{"formula": "Cd2 Hg1 S2 Se1", "sg": "#8", "xc": "rev-vdW-DF2", "computed energy gap [eV]": 0.18}